formula & symmetry & system & theory & mean-field Néel temperature by the fit to orders in HSE06 [K] & Curie-Weiss temperature by the fit to orders in HSE06 [K] & magnon bandwidth by the fit to orders in HSE06 [meV] & magnon speed by the fit to orders in HSE06 [km/s] & expt. \\
\hline
La2NiMnO6 & P-62c & transition: Néel & HSE06 fit to orders & 391 & 85 & 130 & 13.4 & LaMn0.5Ni0.5O3 (alloy, orthorhombic, Pnma): Curie-Weiss temperature = 300 K \\
Rb$_{2}$SrMn$_{4}$P$_{4}$ & I4/mmm, #139 & transition: Néel & HSE06 fit to orders & 1385 & -2514 & 151 & 43.0 & - \\
Sr2CuTaO6 & I4/m & transition: Néel & HSE06 fit to orders & 206 & -196 & 54 & 38.9 & - \\
Fe$_{3}$O$_{2}$F$_{5}$ & P2$_{1}$/c, #14 & transition: Néel & HSE06 fit to orders & 660 & -807 & 83 & 12.4 & - \\
NaCaAlIrO6 & P4/n & transition: Néel & HSE06 fit to orders & 223 & -410 & 50 & 28.9 & - \\
Sr$_{2}$Fe$_{3}$PoO$_{6}$ & I-42m, #121 & transition: Néel & HSE06 fit to orders & 1333 & -1452 & 137 & 43.4 & - \\
BaMgFe4O8 & P-31m & transition: Néel & HSE06 fit to orders & 1259 & -1247 & 131 & 34.6 & - \\
Li2CrO3 & Fddd & transition: Néel & HSE06 fit to orders & 88 & 34 & 38 & 3.4 & - \\